Simulation summary

* NiPtCaSi2 in I-4m2: DFT (r2SCAN) formation energy -0.82 eV atom⁻¹
* AlFe2B2 MAB phase: DFT (r2SCAN) formation energy -0.31 eV atom⁻¹
* KCu4P3 in R-3m: TPSS (remark: doubtful: it includes the strain energy of another functional's geometry) formation energy -0.05 eV atom⁻¹
* InB3Sb2As2 in Cm: rev-vdW-DF2 (remark: doubtful: it includes the strain energy of another functional's geometry) formation energy 0.40 eV atom⁻¹